Formula  Case  Theory  Remark  Initial-state Zn 1s binding-energy shift (relative to its element's mean in the defect-free film) [eV]  Initial-state Zn 1s binding-energy shift (relative to the same atom without the defect) [eV]
amorphous GaZnO_x (Ga/Zn = 1/2)  Zn atom (bonded to 4 O; 3.94 Å from the defect) at interstitial H (charge -1; as a hydroxyl; nearest metals Zn at 2.4 Å, Ga at 2.5 Å, Zn at 2.5 Å, Zn at 2.5 Å and Ga at 3.0 Å)  r²SCAN  not checked against measurements; a learned potential made the glass; metals trap two of the electrons, and in HSE06 such forms are almost never as stable as charge +1; without the cell's charged background, about 0.2 eV higher per unit of positive charge; with the core hole its sign may differ  0.44  0.52
amorphous InGaZnO$_4$ (a-InGaZnO$_4$)  Zn atom (bonded to 5 O; to 6 O without the defect; 2.32 Å from the defect) at an O vacancy holding one H (charge +1; as H on metal; the missing O was bonded to 2 In, 1 Ga and 1 Zn; nearest metals Ga at 2.0 Å, In at 2.3 Å, Zn at 2.3 Å, In at 2.4 Å and Zn at 3.3 Å)  r²SCAN  not checked against measurements; a learned potential made the glass; without the cell's charged background, about 0.2 eV higher per unit of positive charge; with the core hole its sign may differ  -0.03  0.46